[r2SCAN] Hf8C4ON3 in R-3m, No. 166: calculated band gap with spin-orbit coupling = 0.00 eV